Calculated properties

According to PBEsol ΔSCF on r²SCAN+rVV10 geometries, an O atom (in Cl3MoO; bonded to Mo) of reacted MoOCl4 (split into Cl3MoO (on O and Ru) and Cl (on Ru)) on Ru(0001) with one hcp-bound O atom per four top-layer Ru atoms (2×2 periodicity) (adsorbed at a surface density of 0.99 × 10¹⁴ per cm²) (remark: its lab check passed, but had no case like this; other products may be lower) has a core-level O 1s binding energy (from the Fermi level, calibrated to one measured line) of 530.28 eV.
At the transition-state theory on ωB97M-V//PBE0-D3(BJ) level, the gas-phase reaction Al(iBu)3 + HF → Al(iBu)2F + isobutane (remark: not checked against measurements; the reactants first form a complex; the barrier from the reactants' complex may be much higher) shows a log10 of the rate per molecule in s⁻¹ under 100 Pa of the co-reactant (200 °C) of 5.6, a log10 of the rate per molecule in s⁻¹ under 100 Pa of the co-reactant (300 °C) of 5.1 and a log10 of the rate per molecule in s⁻¹ under 100 Pa of the co-reactant (400 °C) of 4.8.
At the CCSD(T)//ωB97X-D3(BJ) level, the ligand redistribution InCl<sub>3</sub>(g) + Al(CH<sub>3</sub>)<sub>3</sub>(g) → In(CH<sub>3</sub>)Cl<sub>2</sub>(g) + Al(CH<sub>3</sub>)<sub>2</sub>Cl(g) (remark: not checked against measurements) shows a reaction enthalpy at 298 K of -74.2 kJ/mol.
According to DFT-r2SCAN, an O atom (bonded to 2 Ga and 1 Zn at 1.84 to 1.93 Å) in underdense amorphous InGaZnO<sub>4</sub> of density 5.24 g/cm³ (melt-quench model no. 1, without defects) (remark: such values missed their lab check; a learned potential made the glass) has a quadrupole coupling C_Q of ¹⁷O of 4.66 MHz and a field-gradient asymmetry η of 0.70.
At the HISS level, boron at the hafnium position in monoclinic HfO<sub>2</sub> (N↑ − N↓ equivalent to 1 μB at q = 0 and 0 μB at q = -1) (remark: it has rearranged away from the named sites; such values missed their lab check) shows a relaxation energy (charge 0, from the geometry of charge -1) of 1.36 eV, a Huang Rhys factor (charge 0, from the geometry of charge -1) of 40, an effective phonon energy (charge 0, along the 0/-1 configuration coordinate) of 30 meV, a relaxation energy (charge -1, from the geometry of charge 0) of 1.57 eV, a Huang Rhys factor (charge -1, from the geometry of charge 0) of 42 and an effective phonon energy (charge -1, along the 0/-1 configuration coordinate) of 33 meV.
According to r²SCAN+rVV10, a 4-atom Mo cluster on bare θ-TaN(0001), ending in Ta (unreacted with the surface) (remark: this method missed its lab check; the slab's magnetism may be an artefact) has an energy of the heaped or upright form less the flat-lying form of 1.89 eV.
At the ωB97M-V//ωB97X-D3(BJ) level, gaseous GaMe(NEt2)⁺ (cation of: (diethylamido)(methyl)gallium) shows a ground-state spin multiplicity of 1.
According to DFT (LDA), tetragonal (P42/nmc) Hf0.5Zr0.5O2 with V on 12.5% of the cation sites and compensating vacancies on 3.12% of the cation sites (stress-free, one quasi-random Zr14Hf13V4O64 cell) (remark: the same calculation in r2SCAN+rVV10 missed its lab check; the tetragonal cell is distorted, and is tetragonal only on average) has an energy relative to the polar Pca21 phase of -27.9 meV per formula unit.
According to DFT-HSE06, substitutional nitrogen in diamond-cubic Ge (at the measured lattice, charge 0, spin 1/2, about C3v symmetry, nucleus: Ge with 1 N at 2.12 Å and 3 Ge at 2.49 to 2.50 Å, with the most spin, mean of 3 alike) (remark: probably depends on the cell's size; sensitive to the k-mesh) has a net spin on the atom (in its Voronoi cell) of 0.092 electrons, a net s spin on the atom (in its PAW sphere) of 0.016 electrons, a net p spin on the atom (in its PAW sphere) of 0.032 electrons and a net d spin on the atom (in its PAW sphere) of 0.001 electrons.
At the LAK on r²SCAN geometries level, an In atom (bonded to 6 O; 3.46 Å from the defect) at interstitial H (charge -1; as a hydroxyl; nearest metals Zn at 2.4 Å, Ga at 2.9 Å, In at 2.9 Å, In at 2.9 Å and In at 3.0 Å) in a-In–Ga–Zn–O with cation ratio In:Ga:Zn = 2:1:1 (remark: such values missed their lab check, which had only other elements; a learned potential made the glass; it may ionize in a larger cell; metals trap two of the electrons, and in HSE06 such forms are almost never as stable as charge +1) shows a quadrupole coupling C_Q of ¹¹⁵In of 108 MHz.
According to HSE06-D3(BJ) on r²SCAN+rVV10 geometries, a parallel-oriented WS<sub>2</sub> bilayer during a lateral shift of its top layer from AbA BcB to AbA CaC stacking (ε<sub>xx</sub> = ε<sub>yy</sub> = -2%, atomic planes listed from the bottom, A/B/C for anions and a/b/c for cations) (remark: not checked against measurements) has a change in the electrostatic potential step (vacuum above minus below) of 84.0 mV and a switchable 2D polarization (half the magnitude of the change in the vertical dipole per area) of 0.372 pC/m.
At the HSE06//r²SCAN+rVV10 level, the removal of one surface atom as InH3(g) on H/InP(110) with 5.4 H atoms nm⁻² adsorbed on the originally clean surface (lateral cell area of 1.47 nm²) (remark: not checked against measurements; an upper bound) shows a removal energy (at the easiest site found, with any ligands taken from the surface) of 3.89 eV.